Computed values

crystal; symmetry; system; functional; remark; result
isolated Pb adatom on a 1T-HfS2 monolayer; -; -; HSE06//r²SCAN+rVV10; "the same calculation in r2SCAN+rVV10 missed its lab check on barriers; the program warned about an electronic state; may depend on the cell and k-mesh"; adatom migration barrier for hopping in the most favourable direction 0.323 eV
β-Si3N4(0001) slab capped with 6.0 NH2/nm² and 6.0 NH/nm²; -; "etch step (*N)2ZrF2 + HF(g) → (*N)ZrF3 + *NH (HF breaking the Zr-N back bond; once the site has reacted with 1 HF; Zr in place of the reacting Si atom; the site also has a dative bond to *NH; the site also has a dative bond to *NH2), simulation cell of 1.50 nm²"; RPBE//r²SCAN+rVV10; "r2SCAN+rVV10 missed its lab check on barriers; a higher saddle may lie on the way; the saddle covers only a later part of the step; the saddle may be that of another motion"; "intrinsic activation barrier (referenced to the adsorbed reactants) 0.03 eV; transition-state energy relative to the separated reactants -0.42 eV; overall activation energy (maximum energy increase from any state to any subsequent state) 0.05 eV"
amorphous 2:3:1 indium-gallium-zinc oxide; -; "O atom (bonded to 1 In and 2 Ga; 3.49 Å from the defect) at an O vacancy (charge 0; the missing O was bonded to 1 In and 2 Ga; nearest metals In at 1.6 Å, Ga at 1.8 Å, Ga at 2.1 Å, In at 2.9 Å and In at 3.6 Å)"; r²SCAN; "not checked against measurements; a learned potential made the glass; with the core hole its sign may differ"; "initial-state O 1s core-level shift (CLS) from the mean O binding energy in the defect-free film 0.00 eV; initial-state oxygen 1s core-electron binding energy minus that of the same atom without the defect -0.07 eV"
c-elemental silicon; -; (Fe_i–Au_Si) defect complex, charge 0, spin 3/2, about Cs symmetry, nucleus: Si with 4 Si at 2.34 to 2.35 Å, 4.74 Å from the atom with the most spin, mean of 2 alike; PBEsol on HSE06 geometries; "another electronic state than HSE06's; not a gapped ground state in this method"; spin-up minus spin-down electron count in the atom's Voronoi cell 0.029 electrons
SiH2I2(ad) → SiHI2(ad) + H(ad) on Co/Si-terminated CoSi(100) precovered with CO at 3.4 × 10¹⁴ cm⁻²; -; in-plane cell area 1.17 nm²; harmonic transition-state theory on r²SCAN+rVV10//rev-vdW-DF2; "the same calculation in rev-vdW-DF2 missed its lab check on clean surfaces' barriers; the slab's lower magnetic state isn't used"; "base-10 logarithm of the per-site reverse rate constant in s⁻¹ at 300 °C and unit coverages 10.5; log10 of the probability of reaction per impinging gas molecule at 300 °C, provided the layer does not block it 0.0"
interstitial N atom in the vicinity of the SiO2/Si3N4 interface; -; distance to interface 1 = 1.2 Å, in a-SiO2, CN(N) = 1 at q = +3, CN(Si) = 3 at q = -3; TASK; "one site in one model; shallow levels aren't counted; includes a wider rearrangement of the stack; the defect moves or rebonds away from this site; its depth differs with its charge"; "equilibrium trap charge state with EF at Ev of a-Si3N4 1 e; charge state of lowest formation energy at the conduction band minimum of amorphous Si3N4 -3 e"
amorphous In-Ga-Zn oxide (In:Ga:Zn = 3:2:1); -; "Zn atom (bonded to 5 O; 2.74 Å from the defect) at an O vacancy (charge +2; the missing O was bonded to 1 In, 1 Ga and 1 Zn; nearest metals In at 2.2 Å, Ga at 2.5 Å, Zn at 2.7 Å, Zn at 2.7 Å and In at 3.5 Å)"; r²SCAN; "not checked against measurements; a learned potential made the glass; without the cell's charged background, about 0.2 eV higher per unit of positive charge; with the core hole its sign may differ"; "initial-state Zn 1s core-level shift (CLS) from the mean Zn binding energy in the defect-free film 0.45 eV; initial-state zinc 1s core-electron binding energy minus that of the same atom without the defect 0.24 eV"
amorphous 1:2:1 indium-gallium-zinc oxide; -; "O atom (bonded to 4 In; 2.75 Å from the defect) at an O vacancy holding two H (charge +2; as one H on metal and a hydroxyl; the missing O was bonded to 2 In, 1 Ga and 1 Zn; nearest metals Zn at 2.0 Å, In at 2.2 Å, In at 2.3 Å, Ga at 2.5 Å and In at 3.4 Å)"; LAK on r²SCAN geometries; "such values missed their lab check; a learned potential made the glass"; ¹⁷O quadrupolar coupling constant C_Q -2.39 MHz
Mo3Al; Pm-3n, cubic; La_Al; PBEsol on r²SCAN geometries; not checked against measurements; solution energy of La relative to bulk La and bulk Al 5.18 eV
Li-B co-doped wurtzite ZnO with 4.17% Li and 4.17% B on the cation sites; -; stress-free, single Zn44Li2B2O48 special quasirandom structure, lowest-barrier path found without constraints for polarization reversal in 48 formula units; PBEsol; not checked against measurements; polarization switching barrier 55.3 meV per formula unit
SiH2I2(ads) → SiH2I(ads) + I(ads) on TiSi2(111) (C54 phase, Si termination, Cl precoverage 10.3 nm⁻²); -; in-plane cell area 1.36 nm²; harmonic transition-state theory on r²SCAN+rVV10//rev-vdW-DF2; "the same calculation in rev-vdW-DF2 missed its lab check on clean surfaces' barriers; the layer has a lower arrangement that the search missed; the barrier may be too high, as the path starts above the reactants' lowest state; the surface itself rearranges; counts from the reactant's rearranged layer; the top may be too high, as its layer is in a higher form than the reactant's; may include a further rebuilding of the surface; no saddle was found on the path"; log10 of the probability of reaction per impinging gas molecule at 300 °C, provided the layer does not block it -21.3
NH3-assisted hydrolysis of the In–O bond in the In2O3 cluster model In(OH)2(H2O)-OIn(OH)2(H2O) in aqueous solution; -; hydrolysis in 1 M etchant with 3 extra explicit solvent waters; ωB97M-V/SMD//B3LYP-D4; "this method missed its lab check; rough, as its top isn't a saddle; the metal has fewer neighbors than in many solids, so may react far more easily than its film; the metal may hold too few waters; ωB97M-V's barriers on metals are below measured ones; forms with a further bridge, which can be much lower, were left out"; "Gibbs free energy barrier at 25 °C (largest rise from the reactants or any preceding minimum) 34.8 kJ mol⁻¹; log10(k_Eyring/s⁻¹) per bond at 25 °C with 1 mol/L etchant 6.7"
scandium- and hydrogen-doped tetragonal Hf0.5Zr0.5O2 (space group P42/nmc) with Sc on 6.25% of the cation sites and H on 3.12% of the anion sites; -; zero stress, one Hf15Zr15Sc2O62H2 special quasirandom structure (SQS); r²SCAN; not checked against measurements; calculated electronic band gap (counting any defect levels) 4.39 eV
5-fold site on the ScF3(100) surface; -; "ligand transfer F* + BCl3 → Cl* + BFCl2, which hands Cl to a top Sc atom (originally bonded to 5 F; already with 2 Cl in place of as many F), surface area of 1.62 nm² per cell"; ωB97M-V//r²SCAN+rVV10; "r2SCAN+rVV10 missed its lab check on barriers; a higher saddle may lie on the way; other bonds change too; the saddle covers only a later part of the step"; "ΔE‡ relative to the adsorbed state 0.29 eV; transition-state energy relative to the separated reactants -1.02 eV; effective activation energy Ea,eff (largest uphill climb from any state to a later one, desorption included) 1.33 eV"
P42/nmc tetragonal Hf0.5Zr0.5O2, Ho on 18.8% of cation sites, compensating O vacancies on 4.69% of O sites; -; zero stress, one Hf13Zr13Ho6O61 special quasirandom structure (SQS); r²SCAN+rVV10; "the tetragonal cell is distorted, and is tetragonal only on average; nearer to cubic than to tetragonal"; "mean Born dynamical charge of Ho 3.96 e; mean Born dynamical charge of Hf 5.25 e; mean Born dynamical charge of Zr 5.34 e; mean Born dynamical charge of O -2.65 e"
amorphous InGaZnO4 with a surface OH density of 6.9 nm⁻²; -; N atom (bonded to 2 C and Ga) of intact adsorbed Ga(NMe2)3, at a coverage of 0.86/nm²; r²SCAN+rVV10; "one small patch, and a learned potential made the glass; the surface is metastable, as it has a lower form; a bond of the surface opens"; "shortest N–C bond length 1.45 Å; maximum bond distance r_max(N–C) 1.46 Å; nitrogen–gallium bond length 1.88 Å; height z (z = 0 at the top heavy atom of the adsorbate-free surface) 2.2 Å"
a single Ag adatom on Cu(111) under 3% of biaxial tension; -; -; RPBE; not checked against measurements; adatom migration barrier for hopping in the most favourable direction 0.044 eV
bare (10-10) face of hexagonal wurtzite ZnO; -; ligand transfer O* + TaF5 → O-TaF4* + F*, which hands F to a top Zn atom (originally bonded to 3 O), surface area of 1.34 nm² per cell; rev-vdW-DF2//r²SCAN+rVV10; not checked against measurements; "E_ads of the reactant prior to reaction (more negative = stronger binding) -2.45 eV; energy of the product relative to the separated reactants -1.59 eV; lowest reaction energy found among the sites, separated reactants to product -2.07 eV"
gas-phase dissociation Pt(CO)3(CNMe)⁺ → Pt(CO)3⁺ + CNMe; -; CNMe: methyl isocyanide; ωB97M-V//ωB97X-D3(BJ); "not checked against measurements; far from the other functionals"; E_diss at 0 K 1.88 eV
ferroelectric LiTaO3; R3c; Zn on Li's site; DD-RSH-CAM; this method missed its lab check; (+/0) CTL below the CBM 0.37 eV
polar orthorhombic (Pca21) ZrO2 with Ga on 9.38% of the cation sites and V on 9.38% of the cation sites; -; stress-free, one quasi-random Zr26Ga3V3O64 cell, single domain, axis 1 the long one and 3 along the polarization as counted from fluorite; r²SCAN+rVV10; "not checked against measurements; the polar phase is strongly distorted"; "piezoelectric coefficient e33 -1.07 C m⁻²; piezoelectric coefficient e31 -2.48 C m⁻²; piezoelectric coefficient e32 -1.99 C m⁻²; piezoelectric coefficient e15 -0.46 C m⁻²; piezoelectric coefficient e24 0.88 C m⁻²"
4H-SiC(0001) with each surface Si atom singly terminated by hydrogen; -; "band of the skeletal bend at N bonded to two C and Hf (mixed with the skeletal bend at Hf bonded to three N and Si; torsion of CH3 bonded to N; 2 modes per cell) at the reacting site after the step Si-H* + Hf(NMe2)4 → Si-Hf(NMe2)3* + HNMe2, in-plane cell area of 1.0 nm²"; PBEsol; "not checked against measurements; the product may have lower forms; less sure, as it couples to atoms that were held; rough, from few k-points"; absolute IR intensity A per cell (E ∥ surface, both directions summed) 28 km/mol
a C vacancy with added 2 H near the interface of nitrided SiO2 on the polar faces of 4H-SiC; -; 3.8 Å into the 4H-SiC from interface 1, the Si face, (0001), of 4H-SiC against nitrided SiO2; r²SCAN; "one site in one model; the same calculation in HSE06 missed its lab check"; "thermodynamic transition level ε(+2/+1) relative to the 4H-SiC valence band maximum 1.05 eV; thermodynamic transition level ε(+1/0) relative to the 4H-SiC valence band maximum 1.29 eV; thermodynamic transition level ε(0/-2) relative to the 4H-SiC valence band maximum 2.55 eV"
reaction MoH2(EtCp)2* → MoH2(cyclo[C(CH2CH2)CHCHCHCH])(EtCp)* + H* on Mo(110) precovered with 1.7 (EtCp) per nm²; -; in-plane cell area 1.75 nm²; r²SCAN+rVV10//rev-vdW-DF2; "the same calculation in rev-vdW-DF2 missed its lab check on clean surfaces' barriers; an adsorbate's ring lies on the surface, and has nearly left its metal"; intrinsic activation energy of the surface step, from the adsorbed reactant 1.15 eV
thermal atomic layer deposition of Rh on Rh(100) using [RhCl(PF3)2]2 and Al(CH3)3; -; doses: 10 Pa for 2 s then 100 Pa for 10 s, with 5 s purges; a mean-field microkinetic model on rev-vdW-DF2 (worse than guessing on published processes); "this model missed its lab check; saturation is unsure, as dense layers rebuild the surface; no growth of Rh, with solid C favoured; that may be false, as this functional puts deposition too far uphill"; "net growth per cycle of rhodium at a deposition temperature of 100 °C 0.00 atoms/nm²; net growth per cycle of rhodium at a deposition temperature of 200 °C 0.00 atoms/nm²; net growth per cycle of rhodium at a deposition temperature of 300 °C 0.00 atoms/nm²; net growth per cycle of rhodium at a deposition temperature of 400 °C 0.00 atoms/nm²"
amorphous In2O3; -; "O atom (bonded to 4 In; 3.02 Å from the defect) at interstitial H (charge +1; as a hydroxyl; nearest metals In at 2.4 Å, In at 2.6 Å, In at 2.7 Å, In at 2.9 Å and In at 3.0 Å)"; LAK on r²SCAN geometries; "such values missed their lab check; a learned potential made the glass"; ¹⁷O quadrupolar coupling constant C_Q 1.85 MHz
single gallium adatom on a bare TiN(100) surface; -; -; r²SCAN+rVV10; this method missed its lab check on barriers; adatom migration barrier for hopping in the most favourable direction 0.390 eV
aqueous-phase rupture of the Si–O linkage by HF in tin silicate modeled as the cluster Si(OH)3-OSn(OH)3; -; explicit solvation by 3 further H2O, 1 mol dm⁻³ etchant, by an associative mechanism; LC-ωPBE-D3(BJ)/SMD//B3LYP-D4; "this method missed its lab check; includes the metal's uptake of water; the metal may hold too few waters; forms with a further bridge, which can be much lower, were left out"; "free energy of the Si–F bond-forming transition state TS1 relative to the isolated reactants at 25 °C -3.5 kJ mol⁻¹; free energy of intermediate 1 (adduct) at 25 °C with respect to the separated reactants -11.4 kJ mol⁻¹; TS2 free energy vs. free reactants (2 H transfers, 25 °C) 5.1 kJ mol⁻¹; Gibbs free energy of the second intermediate (adduct) relative to the separated reactants at 25 °C -31.8 kJ mol⁻¹; Gibbs free energy change from the isolated reactants to transition state 3 (silicon–oxygen bond scission) at 25 °C -11.1 kJ mol⁻¹"
GaN:Mg,Hf (16.7 and 16.7 cat%, respectively), layered hexagonal structure with the layers fixed flat; -; εxx = εyy = -2% referred to the wurtzite phase's (0001) plane, one SQS realization, Ga32Mg8Hf8N48; LDA; the same calculation in HSE06 missed its lab check; calculated electronic band gap (counting any defect levels) 1.69 eV
amorphous In-Ga-Zn oxide (In:Ga:Zn = 1:3:2); -; "O atom (bonded to 1 In and 2 Ga; to 1 In, 2 Ga and 1 Zn without the defect; 3.23 Å from the defect) at interstitial H (charge -1; as H on metal; nearest metals In at 1.8 Å, In at 2.3 Å, Ga at 2.4 Å, Ga at 2.7 Å and Ga at 3.1 Å)"; HSE06 on r²SCAN geometries; "such values missed their lab check; a learned potential made the glass; usually not the lowest form at this charge; includes a lasting rearrangement of the glass"; ¹⁷O quadrupolar coupling constant C_Q 4.43 MHz
amorphous SiO2 surface with 4.1 OH groups per nm²; -; band of the symmetric Si-Cl stretch of Cl bonded to Si (one mode per cell) at the reacting site before the step O-H* + O-SiCl3* → (O)2SiCl2* + HCl (earlier: SiCl4 binds at O-H and loses Cl as HCl), in-plane cell area of 1.5 nm²; rev-vdW-DF2; one small patch, and a learned potential made the glass; d_avg of the bonds involved in the stretching mode 2.036 Å
the gas-phase reaction MoH2Cp2 + Si(OOH)(OSiH3)3 → MoH(OOSi(OSiH3)3)Cp2 + H2; -; "second reactant: a molecular model of a hydroperoxide; surface modeled: silica"; ωB97X-D3(BJ); -; "entropy of reaction at 298 K and 1 bar -94.5 J/(mol K); zero-point energy difference (products minus reactants) -16.7 kJ mol⁻¹"